Computed values

PBEsol on HSE06 geometries run on diamond cubic Si, substitutional Re (ReSi), charge 0, spin 1/2, about D2d symmetry, nucleus: Si with 4 Si at 2.35 to 2.36 Å, 3.86 Å from the atom with the most spin, mean of 8 alike (remark: another electronic state than HSE06's; not a gapped ground state in this method; the isotropic part lacks core polarization) finished: isotropic ²⁹Si hyperfine coupling a = -0.26 MHz, axial ²⁹Si hyperfine coupling b (A∥ = a + 2b) = 0.20 MHz
DFT-r2SCAN run on hexagonal GaN, Mo-on-Ga substitution (MoGa), charge +3 finished: Bader charge of N (mean over 4 atoms 1.9 Å from the defect's centre) = -1.45 e, Bader charge of N (one atom 3.2 Å from the defect's centre) = -1.61 e, Bader charge of Ga (mean over 12 atoms 3.3 Å from the defect's centre) = 1.62 e
HSE06 on r2SCAN geometries run on amorphous In-Ga-Zn oxide (In:Ga:Zn = 1:1:2), O vacancy holding two H (charge +1; as two H on metals; the missing O was bonded to 1 Ga and 2 Zn; nearest metals Ga at 1.9 Å, Zn at 2.0 Å, Zn at 2.2 Å, Zn at 3.2 Å and Ga at 3.3 Å) (remark: not checked against measurements; a learned potential made the glass; the structure isn't a minimum in HSE06; this form is never the stable one in HSE06) finished: standard deviation of the whole ESR pattern from In, Ga and H hyperfine splittings = 15.8 mT, standard deviation of the whole ESR pattern from In, Ga and H hyperfine splittings (without the nucleus that adds most) = 4.9 mT, participation ratio of the spin (as a share of a cell of about 160 atoms) = 0.050
HSE06 on r2SCAN geometries run on amorphous oxide of Ga and Zn in the atomic ratio 2:1, Zn atom (neighbours O at 1.89, 1.94 and 1.98 Å; nearest metal Ga at 2.80 Å; 1.93 Å from the defect) at an O vacancy (charge +1; the missing O was bonded to 2 Ga and 1 Zn; nearest metals Zn at 1.9 Å, Ga at 2.1 Å, Ga at 2.3 Å, Ga at 3.5 Å and Zn at 3.8 Å) (remark: not checked against measurements; a learned potential made the glass; the isotropic part lacks core polarization; this form is never the stable one in HSE06) finished: isotropic ⁶⁷Zn hyperfine coupling = 126 MHz, principal ⁶⁷Zn hyperfine value (smallest in size) = 114 MHz, principal ⁶⁷Zn hyperfine value (middle in size) = 119 MHz, principal ⁶⁷Zn hyperfine value (largest in size) = 144 MHz
r2SCAN on HSE06 geometries run on alpha-Al2O3 (R-3c), Zn-on-Al substitution (ZnAl), charge 0, spin 1/2, about C1 symmetry, nucleus: Zn with 6 O at 1.92 to 2.12 Å, part of the defect, 2.08 Å from the atom with the most spin (remark: the isotropic part lacks core polarization) finished: isotropic ⁶⁷Zn hyperfine coupling a = -47.0 MHz, axial ⁶⁷Zn hyperfine coupling b (A∥ = a + 2b) = 17.8 MHz
ωB97X-D3(BJ) run on gaseous InPhCl2, name: dichloro(phenyl)indium finished: In-C distance (center to ligand) = 2.095 Å, In-Cl distance (center to ligand) = 2.310 Å, C-In-Cl angle = 123 degrees, Cl-In-Cl angle = 114 degrees
LAK on r2SCAN geometries run on Si3Ge (P-4m2) with Te on 4.17% of the Si sites (1.5×10²¹ cm⁻³), ordered alloy, periodic array of neutral dopants, site beside 2 Si and 2 Ge, at the undoped r2SCAN lattice, site symmetry mm2, no spin-orbit coupling (remark: the same calculation in HSE06 missed its lab check; another form is close in energy, and other methods may prefer it; the sampled k-points may miss some valleys) finished: optical effective mass (undoped host with as many electrons in jellium) = 0.468 m_e, unscreened plasma energy (undoped host with as many electrons in jellium) = 2.98 eV
PBE0-D3(BJ) on r2SCAN+rVV10 geometries run on amorphous Si28B24N54C8H10 cell representing SiBCN with 8 at.% H, reaction B-N + H2O → B-OH + H-N of one molecule with one B-N bond, at one 1.46 Å bond picked for a low transition state, with the attacked B bonded to 2 N and 1 C, and the leaving N to 1 B and 2 Si at angles of 109° and 114° to the bond (remark: the same calculation in r2SCAN+rVV10 missed its lab check on reaction energies; the glass is a bond-switching model; this glass's gap and easiest reactions may be those of defects; the attacked bond doesn't fully break) finished: reaction energy (from the free gas and the empty glass, negative if favourable) = -0.96 eV
B2GP-PLYP-D3(BJ)//ωB97X-D3(BJ) run on ionizing electron–B(CO) collision yielding CO⁺ + B + 2e in the gas phase (remark: not checked against measurements) finished: thermochemical threshold energy at 0 K = 15.03 eV
DFT-HSE06 run on bixbyite In2O3 (Ia-3), Zn on In's site next to interstitial H, charge +1, spin 1/2, on the In site with 6 O at a mean 2.19 Å, about C1 symmetry, nucleus: Zn with 4 O at 1.97 to 2.12 Å, part of the defect, 2.61 Å from the atom with the most spin finished: quadrupole coupling eQVzz/h of ⁶⁷Zn = -10.5 MHz, field-gradient asymmetry η = 0.45, net spin on the atom (in its Voronoi cell) = 0.002 electrons, net s spin on the atom (in its PAW sphere) = -0.005 electrons, net p spin on the atom (in its PAW sphere) = -0.005 electrons, net d spin on the atom (in its PAW sphere) = 0.013 electrons
HSE06 on r2SCAN geometries run on a-InGaZnO4 (low density, 5.24 g/cc), O atom (bonded to 4 In; to 3 In without the defect; 3.18 Å from the defect) at an O vacancy (charge 0; the missing O was bonded to 1 In, 1 Ga and 1 Zn; nearest metals Zn at 1.6 Å, Ga at 1.8 Å, In at 2.5 Å, Zn at 2.6 Å and In at 3.1 Å) (remark: such values missed their lab check; a learned potential made the glass) finished: quadrupole coupling C_Q of ¹⁷O = -4.06 MHz
r2SCAN+rVV10 run on HCl adsorbed on a bare RuAl(110) slab, coverage 1.00 per nm², intact (remark: this method missed its lab check; at best metastable, as a reacted form is lower in r2SCAN+rVV10) finished: adsorption energy (negative if bound) = -0.49 eV
transition-state theory on ωB97M-V//r2SCAN+rVV10 run on amorphous HfO2 with 6.7 OH per nm², reaction O-H* + Hf(MeCp)2Me2 → O-Hf(MeCp)Me2* + MeCpH (Hf(MeCp)2Me2 = dimethylbis(methylcyclopentadienyl)hafnium) at a full inhibitor layer of aniline (bound by aniline + OH* → C6H6N* + H2O; 4.2 per nm²), less one molecule per cell,, 1.19 nm² cell, gas at 10 Pa (remark: not checked against measurements; a surface atom is drawn up, over an unknown barrier; an unconfirmed saddle; one patch of a glass that a learned potential made; with estimated vibrations) finished: log10 of the rate constant of the reaction from the adsorbed state in s⁻¹ (250 °C) = -18.0
HSE06 on r2SCAN geometries run on interstitial Ir in amorphous Si3N4, charge +2, Fermi level at mid-gap, mean over cells' lowest sites (remark: not checked against measurements; a learned potential made the glass; the guest binds to a flaw of the glass in some cells) finished: solution energy (against a free Ir atom) = -2.56 eV
ωB97M-V/SMD//B3LYP-D4 run on second transition state in the aqueous cleavage of the Si-Si bond of Si(SiH3)2(OH)-SiH3 (a cluster model of silicon) by NH3, 3 further explicit waters, etchant at 1 mol/L, direct path with no adduct; at this point: H transfer finished: intrinsic atomic orbital charge on the central Si = 0.96 e, intrinsic atomic orbital charge on the leaving Si = -0.03 e
ωB97X-D3(BJ) run on gaseous Hf(NH2), name: amidohafnium finished: harmonic wavenumber (mode 1 of 6 in ascending order) = 388 cm-1, harmonic wavenumber (mode 2 of 6 in ascending order) = 437 cm-1, harmonic wavenumber (mode 3 of 6 in ascending order) = 637 cm-1, harmonic wavenumber (mode 4 of 6 in ascending order) = 1521 cm-1, harmonic wavenumber (mode 5 of 6 in ascending order) = 3542 cm-1, harmonic wavenumber (mode 6 of 6 in ascending order) = 3638 cm-1